rhombohedral Na4CeY3S8 (R-3m) | r2SCAN | first-neighbor distance r(Y–S) 2.76 Å | first-neighbor distance r(Ce–S) 2.83 Å | first-neighbor distance r(Na–S) 2.88 Å
monoclinic Ba2Ru3B5 (C2) | r2SCAN | minimum B–B interatomic distance 1.66 Å | first-neighbor distance r(Ru–B) 2.01 Å | first-neighbor distance r(Ba–B) 2.86 Å
tetragonal RhPd9Cu2 (P4/mmm) | r2SCAN | first-neighbor distance r(Pd–Cu) 2.71 Å | minimum Pd–Pd interatomic distance 2.72 Å | first-neighbor distance r(Rh–Pd) 2.73 Å
Ag4Au4Ge (I4/mmm) | r2SCAN | first-neighbor distance r(Au–Ge) 2.85 Å | minimum Ag–Ag interatomic distance 2.87 Å
Ca5Pd2Ag (I4/mcm) | r2SCAN | minimum Pd–Pd interatomic distance 2.80 Å | first-neighbor distance r(Ca–Pd) 3.01 Å | first-neighbor distance r(Ca–Ag) 3.33 Å
Li7Sn2 (Cmmm) | r2SCAN | minimum Li–Li interatomic distance 2.68 Å | first-neighbor distance r(Li–Sn) 2.83 Å
tetragonal YCo2Ga2 (I4/mmm) | r2SCAN | first-neighbor distance r(Co–Ga) 2.35 Å | first-neighbor distance r(Y–Co) 3.17 Å
CaAgIn6 (Cmmm) | r2SCAN | first-neighbor distance r(Ag–In) 2.88 Å | minimum In–In interatomic distance 3.04 Å | first-neighbor distance r(Ca–In) 3.31 Å
tetragonal Y2Pd3CuAl4 (P-4m2) | r2SCAN | first-neighbor distance r(Pd–Al) 2.44 Å | first-neighbor distance r(Cu–Al) 2.46 Å | first-neighbor distance r(Y–Al) 3.24 Å
C11H14ClN3O2S (P-1) | r²SCAN+rVV10 | first-neighbor distance r(H–O) 0.97 Å | first-neighbor distance r(H–N) 1.02 Å | first-neighbor distance r(C–H) 1.08 Å | first-neighbor distance r(C–O) 1.24 Å | first-neighbor distance r(C–N) 1.31 Å | minimum C–C interatomic distance 1.39 Å
monoclinic PdGa2Al8 (C2/m) | r2SCAN | first-neighbor distance r(Pd–Al) 2.70 Å | minimum Al–Al interatomic distance 2.75 Å | first-neighbor distance r(Ga–Al) 2.75 Å
tetragonal BaMg4GeSi2 (P4/mmm) | r2SCAN | minimum Si–Si interatomic distance 2.45 Å | first-neighbor distance r(Mg–Si) 2.75 Å | first-neighbor distance r(Mg–Ge) 2.80 Å | first-neighbor distance r(Ba–Si) 3.49 Å
tetragonal ZrPt5P (P4/mmm) | r2SCAN | first-neighbor distance r(Pt–P) 2.46 Å | first-neighbor distance r(Zr–Pt) 2.83 Å
SrPd6Si6 (Ibam) | r2SCAN | first-neighbor distance r(Pd–Si) 2.42 Å | first-neighbor distance r(Sr–Pd) 3.25 Å
CsKPH (P3m1) | r²SCAN+rVV10 | first-neighbor distance r(P–H) 1.44 Å | first-neighbor distance r(Cs–H) 3.20 Å | first-neighbor distance r(K–P) 3.26 Å
Mg4Co5Te3O18 (C2/c) | r²SCAN+U | first-neighbor distance r(Te–O) 1.91 Å | first-neighbor distance r(Mg–O) 1.93 Å | first-neighbor distance r(Co–O) 1.96 Å
rhombohedral La15Rh5Cd2 (R3m) | r2SCAN | first-neighbor distance r(La–Rh) 2.81 Å | minimum Cd–Cd interatomic distance 3.17 Å | first-neighbor distance r(La–Cd) 3.46 Å
tetragonal MgHfIn2 (P4/mmm) | r2SCAN | first-neighbor distance r(Hf–In) 3.09 Å | first-neighbor distance r(Mg–In) 3.09 Å
cubic PdAg7 (Fm-3m) | r2SCAN | minimum Ag–Ag interatomic distance 2.88 Å | first-neighbor distance r(Pd–Ag) 2.88 Å
monoclinic Fe3Pd6Cu2 (C2/m) | r2SCAN | first-neighbor distance r(Pd–Cu) 2.56 Å | first-neighbor distance r(Fe–Pd) 2.59 Å
tetragonal Pd2Cu (I4/mmm) | r2SCAN | first-neighbor distance r(Pd–Cu) 2.62 Å
Ba8CaAu4 (C2/m) | r2SCAN | first-neighbor distance r(Ba–Au) 3.26 Å | first-neighbor distance r(Ba–Ca) 4.61 Å
triclinic C7H14ClNO6 (P-1) | r²SCAN+rVV10 | first-neighbor distance r(H–O) 0.97 Å | first-neighbor distance r(H–N) 1.06 Å | first-neighbor distance r(C–H) 1.09 Å | first-neighbor distance r(C–O) 1.20 Å | first-neighbor distance r(C–N) 1.48 Å | first-neighbor distance r(H–Cl) 2.02 Å
hexagonal Nd3CuGeS7 (P63) | r2SCAN | first-neighbor distance r(Ge–S) 2.18 Å | first-neighbor distance r(Cu–S) 2.25 Å | first-neighbor distance r(Nd–S) 2.84 Å